Computed values

crystal; symmetry; system; method; largest lasting moment of a d shell in the paramagnet [μB]; largest instantaneous moment of a d shell [μB]
hexagonal barium aluminate; P6_322, no. 182; Fe_Al, 8.33% Fe; PBEsol+DMFT; 4.655; 4.686
TiCr2Te6; C2/m; -; PBEsol+DMFT; 3.196; 3.449
monoclinic In3GaV4O16; C2, no. 5; -; PBEsol+DMFT; 0.000; 1.454
Mn2Co4AlGe; R-3m; -; PBEsol+DMFT; 3.304; 3.507